First-principles data

α-cristobalite SiO2(101) with 4.9 single silanols per nm², V atom (in C3H8O3V; bonded to 3 O, and to O of the surface) of the adsorbed product of the step O-VO(OiPr)2* + H2O → O-VO(OH)(OiPr)* + iPrOH (earlier: VO(OiPr)3 binds at O-H and loses OiPr as iPrOH), coverage 0.61 per nm² / r²SCAN ΔSCF on r²SCAN+rVV10 geometries (remark: not checked against measurements; the product may have lower forms; less sure for a transition metal in a compound) / initial-state part of the V 2p3/2 shift (relative to V bonded to 4 O in gaseous VO(OiPr)3) 1.29 eV